Simulation summary

- elemental silicon, pair made of interstitial Cl and a S substitutional, net spin 0 μB at charge +1 and 1 μB at charge 0: r2SCAN meta-GGA (remark: it has rearranged away from the named sites; one vibration describes it poorly; such values missed their lab check) Huang-Rhys parameter for charge state +1, from the relaxed geometry of charge state 0 19, effective phonon energy ħΩ in charge state +1, along the +1/0 configuration coordinate 21 meV, effective phonon energy ħΩ in charge state 0, along the +1/0 configuration coordinate 12 meV, FWHM at 0 K of the luminescence from hole capture by a centre of charge 0 0.04 eV
- monoclinic HfO2 [P21/c], Y on Hf's site, charge +1, spin 1, about C1 symmetry, nucleus: O with 3 Hf at 2.05 to 2.16 Å, 2.67 Å from the atom with the most spin: HSE06 hybrid DFT (remark: a lower, rearranged state exists) Fermi contact hyperfine coupling a<sub>iso</sub> of ¹⁷O -4.54 MHz, A<sub>dip</sub>(¹⁷O) (A∥ = A<sub>iso</sub> + 2A_dip) -4.46 MHz, ¹⁷O nuclear quadrupole coupling e²Qq/h 0.90 MHz, η 0.63, site spin magnetisation (Voronoi-cell integration) 0.056 electrons, s contribution to the site's PAW-sphere spin magnetisation 0.002 electrons
- gas-phase ligand exchange Mo(CH2CHCH2)Cp(CO)2 + BH3 → MoHCp(CO)2 + BH2CH2CHCH2: ωB97X-D3(BJ) first reactant's reacting Mo–C bond length 2.20 Å, Mayer's bond order for the reacting molybdenum-carbon bond in the first-listed reactant 1.98, Hirshfeld atomic charge on molybdenum in reactant 1 0.38 e, R_B–H (reacting bond in reactant 2) 1.20 Å, B–H Mayer bond order in the second reactant (reacting bond) 0.98, Hirshfeld charge of the boron atom in the second reactant 0.18 e
- a-In-Zn-O (cation ratio In:Zn = 1:3), O atom (bonded to 2 In and 2 Zn at 1.95 to 2.16 Å), defect-free, quenched sample 4: LAK on r²SCAN geometries (remark: such values missed their lab check; a learned potential made the glass) ¹⁷O quadrupole coupling C_Q (eQV_zz/h) 2.95 MHz
- β-gallium sesquioxide, W replacing Ga, octahedral Ga site, charge +3, no free-carrier scattering, 1e20 defects/cm³: PBEsol (partly with r²SCAN force constants) + T-matrix and Boltzmann transport (remark: the same calculation in r2SCAN missed its lab check on dopants that give free carriers; the change in the bonds probably reaches beyond the atoms calculated; the longest shear waves are probably too slow) avg. phonon-defect scattering rate (ΔM only, f = 1 THz) 0.30 ns⁻¹
- α-cristobalite SiO2(101) with 4.9 single silanols per nm², reaction O-Hf(NEtMe)3* + H → O-Hf(NEtMe)2(NMeCHMe)* + H2 (hydrogen abstraction by a radical; following O-H* + Hf(NEtMe)4 → O-Hf(NEtMe)3* + HNEtMe; the grafted Hf is bonded to one O and one OH of the surface), 1.63 nm² cell: ωB97M-V//r²SCAN+rVV10 (remark: not checked against measurements) pre-reaction adsorption energy, negative when bound 0.17 eV, overall reaction energy, from separated reactants to separated products -0.45 eV, ΔE<sub>rxn</sub> from the separated reactants to the separated products, at the most favourable site found -0.54 eV, reaction energy to the adsorbed product state, referenced to the separated reactants, before desorption -0.51 eV, desorption energy of the gaseous product 0.05 eV
- single Ag adatom on a free-standing pristine 1H-TaS<sub>2</sub> monolayer: rev-vdW-DF2 (remark: not checked against measurements) E<sub>b</sub> for penetration through the sheet, from the landing site 4.22 eV
- reaction Mo(NH2)(Cp)* + H* → Mo(NH2)* + CpH* on Mo/N-terminated β-Mo2N(001): optB88-vdW//rev-vdW-DF2 (remark: the same calculation in rev-vdW-DF2 missed its lab check; only an estimate, as no saddle converged) activation energy E<sub>a</sub> (reference: reactants adsorbed separately) 2.14 eV
- gas-phase dissociative electron attachment e⁻ + n-C5H12 → CH3CHCH2CH2CH3 + H⁻, parent molecule: pentane: CCSD(T)//ωB97X-D3(BJ) (remark: not checked against measurements) thermochemical threshold E<sub>th</sub>(0 K) 3.47 eV
- bare Mo(110), reaction MoCp2H2 → C10H11Mo* + H* (by C-H scission; MoCp2H2 = bis(cyclopentadienyl)dihydridomolybdenum), 1.12 nm² cell: rev-vdW-DF2//r²SCAN+rVV10 (remark: r2SCAN+rVV10 missed its lab check on barriers; the adsorbed molecule has a nearly broken bond) activation barrier relative to the adsorbed state 0.46 eV
- gas-phase reaction Cu(dmap)2 → CuH(dmap) + CH3N(CH3)CH2C(CH3)O, dmap: 1-dimethylamino-2-propoxide: r²SCAN-D4//PBE0-D3(BJ) (remark: not checked against measurements) Δ<sub>r</sub>H(298 K) 199.1 kJ/mol
- alpha-tin(II) oxide [P4/nmm, no. 129], Zr replacing Sn: DD-RSH-CAM shortest Zr–O bond length, q = +2 2.02 Å, off-center distance of the Zr dopant, charge state +2 0.16 Å, shortest Zr–O bond length, q = +1 2.04 Å, off-center distance of the Zr dopant, charge state +1 0.24 Å
- Pd adatom on freestanding monolayer 1T-SnS<sub>2</sub>: rev-vdW-DF2 (remark: not checked against measurements) formation energy of the neutral defect relative to bulk fcc Pd 0.58 eV
- a-In-Ga-O (cation ratio In:Ga = 1:1), O atom (bonded to 4 In; 3.06 Å from the defect) at an O vacancy (charge 0; the missing O was bonded to 1 In and 2 Ga; nearest metals Ga at 1.6 Å, In at 1.6 Å, Ga at 2.7 Å, Ga at 3.0 Å and In at 3.2 Å): r2SCAN meta-GGA (remark: such values missed their lab check; a learned potential made the glass) ¹⁷O quadrupole coupling C_Q (eQV_zz/h) 1.51 MHz, quadrupole asymmetry parameter η 0.49
- Hf<sub>0.5</sub>Zr<sub>0.5</sub>O<sub>2</sub> in the polar orthorhombic Pca2_1 structure with La replacing 6.25% and Ga replacing 6.25% of the cations, charge-balanced by vacancies on 3.12% of the O sites, stress-free, one quasi-random Hf14Zr14La2Ga2O62 cell, uniform polarization reversal with the polar and spacer layers swapping roles: r2SCAN meta-GGA (remark: the same calculation in r2SCAN+rVV10 missed its lab check; real films switch at far lower fields) homogeneous-switching coercive field from the path's steepest slope, forward 8.5 MV/cm, backward-switching intrinsic E<sub>c</sub>, from the steepest gradient of the energy–polarization path 5.4 MV/cm
- gaseous Sc(SH)2⁻, singlet, anion of: bis(sulfanyl)scandium: PBE0-D3(BJ)//ωB97X-D3(BJ) singlet–triplet electronic energy gap (E<sub>T</sub> − E<sub>S</sub>) 0.20 eV
- the aqueous reaction H3PO4 + SiH(SiH3)3 → Si(SiH3)3(OP(O)(OH)2) + H2, undissociated molecules at 1 mol/L in pure water, no explicit solvent: r²SCAN-D4/SMD//B3LYP-D4 (remark: checked against only a few measurements) G(products) − G(reactants) at 25 °C -34.5 kJ/mol
- elemental rhodium [Fm-3m, no. 225], interstitial F, most stable site, F next to 4 Rh: r2SCAN meta-GGA Bader charge on F -0.64 e, F Bader volume 7.1 Å^3
- [CrO<sub>2</sub>F<sub>3</sub>]- in aqueous media, trigonal bipyramidal, singlet: B3LYP-D4/C-PCM with 12 explicit outer waters ⟨d(Cr–F)⟩ 1.837 Å, average Cr–O(oxo) bond length 1.563 Å, number of H-bonds donated by the solute to the outer waters 0.00, H-bond count with outer waters (solute as acceptor) 4
- O-for-Se substitution in a freestanding monolayer of GaSe: HSE06 hybrid DFT (remark: a lower bound, as the guest's own compounds aren't counted; not checked against measurements) formation energy at q = 0 under gallium-rich conditions with O<sub>2</sub> gas as the oxygen source -2.47 eV, formation energy at q = 0 under selenium-rich conditions with O<sub>2</sub> gas as the oxygen source -1.05 eV
- β-trisilicon tetranitride [P6<sub>3</sub>/m, no. 176], Sn replacing Si, charge 0, atom: Si with 4 N at 1.69 to 1.74 Å, 3.1 Å from the defect: r2SCAN meta-GGA net Bader charge on Si in the ground state 3.09 e, Bader charge difference Δq of Si (defective minus pristine crystal) 0.01 e
- sinoite (disilicon dinitride oxide), pair made of interstitial H and B replacing Si, in its lowest form at each charge: HSEsol (remark: not checked against measurements) E(+/0) - E<sub>VBM</sub> 0.16 eV, pressure coefficient of the (+1/0) transition level relative to the valence band maximum 61 meV/GPa, rate of change with pressure of E<sub>C</sub> − E<sub>T</sub> for the (+1/0) level -2 meV/GPa
- wurtzite-type AlN with erbium substituted on 50% of the cation sites, stress-free, one quasi-random Al24Er24N48 cell: r²SCAN+rVV10 cell volume divided by the number of cation sites 26.98 Å^3, axial ratio c/a 1.471, average internal structural parameter u 0.4067
- O-vacancy defect with 2 added H near the interface of amorphous SiO<sub>2</sub> on amorphous InGaZnO<sub>4</sub>, model 2, 0.5 Å into the amorphous InGaZnO4 from interface 1: r2SCAN meta-GGA (remark: one site in one model; the glass itself may hold the carrier; the passivant doesn't stay bonded at the defect; a nearby site is lower; a lower state of another sort isn't counted; includes a wider rearrangement of the stack; an unsure charge correction; the same calculation in HSE06 missed its lab check) (+4/+2) charge transition level above the VBM of amorphous InGaZnO<sub>4</sub> 1.24 eV